{"compound": "YNbN2", "space_group": "P63/mmc", "method": "HSE06", "compression modulus [GPa]": 257}
{"compound": "Ni6InSb", "space_group": "#187", "method": "HSE06", "compression modulus [GPa]": 180}
{"compound": "Mg2Cu3Zn3", "space_group": "#38", "method": "PET-MAD-S 1.6 (machine-learned potential)", "compression modulus [GPa]": 88}
{"compound": "SnPtS4", "space_group": "#10", "method": "r²SCAN", "compression modulus [GPa]": 93}
{"compound": "LaSn2", "space_group": "#164", "method": "PET-MAD-S 1.6 (machine-learned potential)", "remark": "doubtful: it relaxed to a cell whose proportions differ from the given one's by over 8%", "compression modulus [GPa]": 60}
{"compound": "TaTiW3", "space_group": "#107", "method": "SevenNet-l3i5 (machine-learned potential)", "compression modulus [GPa]": 243}
{"compound": "MgHf2Sn", "space_group": "#123", "method": "PBEsol", "compression modulus [GPa]": 99}
{"compound": "Sr2PdAgP2", "space_group": "#187", "method": "PBEsol", "compression modulus [GPa]": 73}
{"compound": "CaMgLuWO6", "space_group": "#8", "method": "PBEsol", "compression modulus [GPa]": 165}
{"compound": "cubic perovskite BaNbO3", "space_group": "Pm-3m", "method": "PBEsol", "compression modulus [GPa]": 188}
{"compound": "YAuNi", "space_group": "#74", "method": "MACE-MPA-0 (machine-learned potential)", "compression modulus [GPa]": 94}
{"compound": "MgS", "space_group": "#186", "system": "started as P63mc", "measured": "MgS (Fm-3m): bulk modulus = 78.9 GPa", "method": "PBEsol", "compression modulus [GPa]": 58}
{"compound": "Bi4P2S3", "space_group": "#164", "method": "PET-MAD-S 1.6+D3(BJ) (machine-learned potential)", "compression modulus [GPa]": 45}
{"compound": "CaYCuAl", "space_group": "#216", "method": "HSEsol", "compression modulus [GPa]": 55}
{"compound": "NaCuHgGeSSe3", "space_group": "#1", "method": "PBEsol", "compression modulus [GPa]": 43}
{"compound": "YNb2B6", "space_group": "P6/mmm", "method": "PBEsol", "compression modulus [GPa]": 255}
{"compound": "Sr2SF2", "space_group": "P-3m1", "method": "PET-MAD-S 1.6+D3(BJ) (machine-learned potential)", "compression modulus [GPa]": 63}
{"compound": "Zr2TaN3", "space_group": "#71", "method": "MACE-MPA-0 (machine-learned potential)", "compression modulus [GPa]": 286}
{"compound": "B5N2P2As", "space_group": "#119", "method": "PBEsol", "compression modulus [GPa]": 205}
{"compound": "Cd3GeN", "space_group": "Pm-3m", "method": "PET-OMat-S (machine-learned potential)", "compression modulus [GPa]": 67}
{"compound": "delafossite ScCuO2", "space_group": "#166", "method": "PBEsol", "compression modulus [GPa]": 148}
{"compound": "Ga5AgS8", "space_group": "#216", "method": "PBEsol", "compression modulus [GPa]": 84}
{"compound": "SnGe2SiO8", "space_group": "#71", "method": "PET-OMAD-S (machine-learned potential)", "compression modulus [GPa]": 219}
{"compound": "CsZnP", "space_group": "#194", "method": "PBEsol", "compression modulus [GPa]": 39}